DFT results

Task: estimate the HSE06 result for the tin selenide SnSe (space group Cmcm).
Answer: calculated bandgap energy 0.78 eV
In experiments on SnSe (phase not stated), the band gap is 0.9 eV (indirect, bulk).

Task: estimate the r²SCAN result for the Mo-Co-Rh compound Mo$_{5}$CoRh$_{6}$ (space group Immm).
Answer: local magnetic moment on Co 1.89 Bohr magnetons